| formula | symmetry | system | theory | result |
|---|---|---|---|---|
| Ta-Pt-Al compound Ta2PtAl3 | R-3m | neutral N in an interstitial position, vs. pure elements, 24 atoms/cell | r2SCAN+D3(BJ)-ATM | formation energy 0.45 eV |
| WV3Se8 (tungsten vanadium selenide) | Cm | two-dimensional crystal, 2L | rVV10 | cleavage energy 0.49 J/m² |
| Mo-Al compound MoAl5 | P6_322 | Mn replacing Al (site 1 of 3), substitution level 1/30 | LDA | density of states within about 0.4 eV of the Fermi level 0.317 states/eV per atom; spin polarisation near the Fermi level 11.75 %; net spin moment of the cell 3.672 μB; largest spin moment on one atom 2.828 μB |
| Nb2Ta3C2N3 | P3m1 | neutral N monovacancy (next to 6 Ta), 40-atom supercell | LDA | density of states within about 0.4 eV of the Fermi level 0.435 states/eV per atom |